First-principles data

FePd₃ (I4/mmm) | DFT (PBEsol) | mean atomic volume: 14.0 Å3/atom
Cu₆GaLa₂ (P-3m1) | PET-MAD-S 1.6 (machine-learned potential) | stiffness matrix element C44: 30.99 GPa | Poisson's ratio ν_H in the Hill approximation: 0.397 | longitudinal sound speed in the polycrystalline material: 3.538 km/s | polycrystalline shear wave velocity: 1.461 km/s | θ_D^el: 191.2 K
S₂Se₄TaW₂ (P3m1) | HSE06+D3(BJ) | enthalpy of formation: -0.84 eV per atom
S₂ScSr (Imma), P-1 order | AM05 (remark: doubtful: it includes the strain energy of another functional's geometry) | enthalpy of formation: -1.83 eV per atom
Cl₂F₆Ru (R-3) | r2SCAN meta-GGA | spin polarization ratio near the Fermi energy: 100 % | maximum local spin moment: 1.994 μ_B
AlB₂O₆Y (R-3) | PBEsol+SOC | CBM effective mass: 1.40 m0
Cr₅MgTe₈ (F-43m) | MACE-MPA-0 (machine-learned potential) | mean atomic volume: 28.1 Å3/atom
AlBPSb (Pm), -3% biaxial strain in the (001) plane | HSE06 hybrid DFT | computed energy band gap: 0.00 eV